DFT results

| crystal | case | theory | remark | result |
|---|---|---|---|---|
| the reaction (CH3)2NNH2* → CH3N(CH2)NH2* + H* on Ir(111) precovered with 7.8 CO per nm² | 1.03 nm² cell | harmonic transition-state theory on rev-vdW-DF2 | this method missed its lab check on clean surfaces' barriers; the layer rearranges into a higher form than its reference, and a lower one may exist; may be too fast, as any rise to the separated fragments isn't counted | log10(kf/s⁻¹) at 200 °C 2.5; log10(kf/s⁻¹) at 300 °C 4.3; log10(kf/s⁻¹) at 400 °C 5.6 |
| CH3CH2I* → CH2CH2I* + H* on Ru(0001) precovered with 5.9 Cl/nm² | 1.02 nm² surface supercell | harmonic transition-state theory on r²SCAN+rVV10//rev-vdW-DF2 | the same calculation in rev-vdW-DF2 missed its lab check on clean surfaces' barriers; the barrier may be too high, as the path starts above the reactants' lowest state | log10(kf/s⁻¹) at 200 °C 1.7; log10(kf/s⁻¹) at 300 °C 3.5; log10(kf/s⁻¹) at 400 °C 4.8; log10 of the backward rate constant in site⁻¹ s⁻¹ at 300 °C and unit coverages 8.1 |
| reaction MoCp2Cl2* → MoCp2Cl* + Cl* on Mo(110) precovered with 11.4 O per nm² | 1.75 nm² surface supercell | harmonic transition-state theory on optB88-vdW//rev-vdW-DF2 | the same calculation in rev-vdW-DF2 missed its lab check on clean surfaces' barriers; the layer has a lower arrangement that the search missed; the barrier may be far too high, as the path may not begin at the reactant's lowest pose; the layer rearranges into a higher form than its reference, and a lower one may exist; no saddle was found on the path; may be too fast, as any rise to the separated fragments isn't counted | log10(kf/s⁻¹) at 200 °C 7.2; log10(kf/s⁻¹) at 300 °C 8.4; log10(kf/s⁻¹) at 400 °C 9.3 |
| the reaction Me-amd* → CH3NC(CH3)NCH2* + H* on Al-terminated NiAl(100) | Me-amd: N,N'-dimethylacetamidinate | harmonic transition-state theory on r²SCAN+rVV10//rev-vdW-DF2 | the same calculation in rev-vdW-DF2 missed its lab check on barriers | log10(kf/s⁻¹) at 200 °C 6.9; log10(kf/s⁻¹) at 300 °C 7.9; log10(kf/s⁻¹) at 400 °C 8.7; log10 of the backward rate constant in site⁻¹ s⁻¹ at 300 °C and unit coverages 3.8 |